DFT results

Compound	Space group	Case	experiment	Functional	Remark	Result
monoclinic BaTeO$_4$(001)	P2$_1$/c, no. 14	20.3-Å-thick slab	-	PBEsol	-	valence band maximum below the vacuum level 5.40 eV
rhombohedral BaMoF$_6$	R-3m, no. 166	-	-	r²SCAN	-	maximum local spin moment 1.291 μB
tetragonal MgZnSi$_2$P$_4$	I-4, no. 82	-	-	HSE06	-	calculated largest E$_g$ near the Fermi energy 2.018 eV; calculated energy gap between occupied and unoccupied states 2.018 eV
tetragonal TiPt$_8$(100)	I4/mmm, no. 139	16.6-Å-thick slab	-	HSE06	-	density of states within about 0.2 eV of the Fermi energy 0.747 states/eV per atom
MgCu2F8	I422	-	-	r²SCAN	doubtful: two programs disagree under PBEsol	calculated largest E$_g$ near the Fermi energy 1.442 eV; calculated energy gap between occupied and unoccupied states 1.442 eV
cubic Mn$_3$Si	Fm-3m, no. 225	neutral $\mathrm{V_{Si}}$ defect, 32-atom simulation cell	-	r²SCAN	doubtful	density of states within about 0.4 eV of the Fermi energy 0.779 states/eV per atom
hexagonal LaAg$_3$Al$_2$	P6/mmm, no. 191	$\mathrm{Au_{Ag}}$ defect, with 11.1% gold	-	HSE12s	-	density of states within about 0.4 eV of the Fermi energy 0.471 states/eV per atom
tetragonal Ag$_4$Al(110)	I4/m, no. 87	9.0-Å-thick slab	-	HSE06	doubtful	density of states within about 0.2 eV of the Fermi energy 0.269 states/eV per atom
monoclinic Y$_3$Te$_2$S$_2$	C2/m, no. 12	-	-	r2SCAN+rVV10	-	density of states within about 0.2 eV of the Fermi energy 0.255 states/eV per atom
tetragonal Pt$_3$RhNi$_2$Al$_6$	I4mm, no. 107	-	-	r²SCAN	doubtful: the cell and its end members may not have kept one structure	ΔH$_{mix}$ relative to Rh$_2$NiAl$_3$ (P4/mmm) and Pt$_2$NiAl$_3$ (P4/mmm) -4.224 meV atom⁻¹
tetragonal Nb$_2$VAu$_2$	I4/mmm, no. 139	$\mathrm{Mn_{V}}$ defect, 1 out of 5	-	LDA	-	density of states within about 0.4 eV of the Fermi energy 0.747 states/eV per atom
Zr2InN	P63/mmc	-	a = 3.27, c = 14.83 Å (MAX phase), density 7.53 g/cm³ (theoretical density from lattice parameters)	r²SCAN	-	a 3.287 Å; cell parameter along the c axis 14.95 Å; density ρ 7.393 g/cm³; avg. NN distance r$_{NN}$ 2.488 Å; average distance between In and its 12 nearest neighbours 3.205 Å
orthorhombic SnHg$_3$Se$_4$(110)	Pmn2$_1$, no. 31	11.4-Å-thick slab	-	SCAN+rVV10	doubtful: it includes the strain energy of another functional's geometry	γ$_{surf}$ 0.13 J m⁻²
hexagonal Co$_3$Pd$_2$	P-6m2, no. 187	-	-	MACE-MPA-0 (machine-learned potential)	-	single-crystal elastic constant C44 51.89 GPa; Hill-averaged Poisson ratio 0.331
orthorhombic W$_2$MoCo$_3$	Pmm2, no. 25	-	-	PET-OMat-S (machine-learned potential)	without LO-TO splitting	highest-frequency Γ mode without LO–TO splitting 234 1/cm
tetragonal VGeSb(100)	P4/nmm, no. 129	7.2-Å-thick slab	-	HSE06	doubtful: it includes the strain energy of another functional's geometry	γ$_{surf}$ 1.07 J m⁻²
Cs2MoBr6	Fm-3m	neutral Br vacancy, 36-atom cell, from the pure elements	-	r2SCAN+D3(BJ)-ATM	doubtful: it includes the strain energy of another functional's geometry	E$_{form}$ 1.44 eV
YTi6Sn4	R-3m	(10-11) surface, 14.5 Å film	-	PBEsol	-	calculated E$_{gap}$ 0.00 eV
orthorhombic In$_3$Ga$_3$Al$_2$P$_8$	Pmm2, no. 25	neutral $\mathrm{Al_{In}}$ defect (site 2 of 2), pure-element reservoirs, 64-atom supercell	-	MS0	doubtful: it includes the strain energy of another functional's geometry	E$_{form}$ -1.30 eV
K3RbCl8F4	I4/mmm	-	-	PET-MAD-S 1.6+D3(BJ) (machine-learned potential)	-	formation energy per atom -1.61 eV atom⁻¹
trigonal TiPtSTe$_3$	P3m1, no. 156	$\mathrm{N_{S}}$ defect, 1 out of 4	-	r²SCAN	doubtful: it includes the strain energy of another functional's geometry	energy of substitution 0.98 eV
triclinic CrZnSF$_5$	P1, no. 1	$\mathrm{Ga_{Zn}}$ defect (4-fold site), 1 out of 4	-	r²SCAN	-	maximum local spin moment 2.546 μB
La2YLuO6	P21/c	Ba substituting for La, 1 in 8	-	PBEsol	-	energy of substitution 3.68 eV
hexagonal Y$_4$ZnN$_3$	P6$_3$/mmc, no. 194	neutral $\mathrm{V_{Y}}$ defect (6-fold site), pure-element reservoirs, 48-atom supercell	-	PBEsol	-	E$_{form}$ 4.95 eV
monoclinic Co$_2$V$_2$O$_7$(010)	C2/m, no. 12	4.2-Å-thick slab	-	PBEsol	-	γ$_{surf}$ 0.63 J m⁻²
rhombohedral SrCu$_3$	R-3m, no. 166	$\mathrm{Au_{Cu}}$ defect (site 1 of 2), 1 out of 24	-	BEEF-vdW	-	energy of substitution -0.63 eV
SrIr2CuGa4	R-3m	(11-20) surface, 4.2 Å film	-	HSE06	doubtful	density of states within about 0.2 eV of the Fermi energy 0.277 states/eV per atom
CaAl2O4	P21/m	Bi substituting for Ca, 1 in 4	-	HSE06	-	calculated largest E$_g$ near the Fermi energy 2.710 eV; calculated energy gap between occupied and unoccupied states 1.867 eV; net spin magnetic moment per cell 1 μB
TiRuAl5	P4/mmm	neutral Ti vacancy, 28-atom cell, from the pure elements	-	PET-OMAD-S (machine-learned potential)	-	E$_{form}$ 1.83 eV
tetragonal Sr$_2$CuCrO$_3$S(100)	P4/nmm, no. 129	3.9-Å-thick slab	-	PBEsol	-	calculated E$_{gap}$ 0.18 eV
Ru2Co5	-	(0001) film, about 14 Å thick ({111} on the underlying cubic axes), with Fe for the outermost Ru	-	PBEsol	-	calculated E$_{gap}$ 0.00 eV
trigonal Cu$_2$Al(10-10)	P-3m1, no. 164	10.7-Å-thick slab	-	r²SCAN	-	density of states within about 0.2 eV of the Fermi energy 0.319 states/eV per atom